Computed values

When Ga₂AlB₃ (#147) is calculated with r2SCAN meta-GGA, the ρ_calc is 4.53 g/cc, the formation energy ΔE_cp relative to the most competing phases is 164 meV/atom and the Fermi-level density of states is 0.20 per eV per atom. We ran r2SCAN+rVV10 on YRuGaSb₃ (#129) and found that its ρ_calc is 7.88 g/cc, its formation energy ΔE_cp relative to the most competing phases is 244 meV/atom, its atomisation energy per atom is 4.17 eV/atom and its Fermi-level density of states is 0.28 per eV per atom. When CuZr₂O₅ (#5) is calculated with r2SCAN meta-GGA, the ρ_calc is 5.90 g/cc, the formation energy ΔE_cp relative to the most competing phases is 57 meV/atom and the atomisation energy per atom is 6.63 eV/atom. When Fe₃InN (#221) is calculated with r2SCAN meta-GGA, the ρ_calc is 8.12 g/cc, the formation energy ΔE_cp relative to the most competing phases is 89 meV/atom, the atomisation energy per atom is 4.22 eV/atom and the Fermi-level density of states is 0.17 per eV per atom.